| compound | system | method | remark | log10 of the net turnover frequency in s⁻¹ at 150 °C, neglecting competing reactions | log10 of the net turnover frequency in s⁻¹ at 250 °C, neglecting competing reactions | log10 of the net turnover frequency in s⁻¹ at 350 °C, neglecting competing reactions |
|---|---|---|---|---|---|---|
| a-SiO2 with an OH site density of 4.1 sites/nm² | reaction O-H* + Ru(tmm)(CO)3 → O-Ru(CO)3(tmm·H)* (Ru(tmm)(CO)3 = tricarbonyl(trimethylenemethane)ruthenium) at a full inhibitor layer of tris(dimethylamino)(methyl)silane (bound by SiMe(NMe2)3 + H* → SiC5H15N2* + C2H7N; 1.4 per nm²), 1.45 nm² cell, gas at 10 Pa | transition-state theory on HSE06-D3(BJ)//r2SCAN+rVV10 | not checked against measurements; from a constrained structure, not a true saddle; one patch of a glass that a learned potential made; the product can fall back, so it assumes a further step that takes 1 s; the slab has a lower form; with estimated vibrations | -14.2 | -14.2 | -14.2 |
| pristine Mo(110) | reaction Mo(PhEt)2 → C16H19Mo* + H* (by C-H scission; Mo(PhEt)2 = bis(ethylbenzene)molybdenum) at a full inhibitor layer of aniline (bound by aniline → C6H6N* + ½ H2; 2.6 per nm²), 1.54 nm² cell, gas at 10 Pa | transition-state theory on r2SCAN+rVV10 | not checked against measurements; a by-product's leaving isn't counted; a spectator ligand has slipped on or left its metal; a structure isn't fully relaxed; an unconfirmed saddle; other bonds change too; the inhibitors move aside, over an unknown barrier; with estimated vibrations | -21.2 | -17.6 | -15.1 |